Simulation summary

AM05 gives cubic Zn3CdTe4 [P-43m] (remark: doubtful: it includes the strain energy of another functional's geometry) a formation energy referenced to the F-43m phases of CdTe and ZnTe of 10.41 meV/atom. Stillinger-Weber (force field) predicts that rhombohedral Cd2Zn2S3Te [R3m] (-3% biaxial strain parallel to (0001)) has a minimum optical phonon frequency ω_min at the Γ point (imaginary modes negative) of 46.82 cm⁻¹.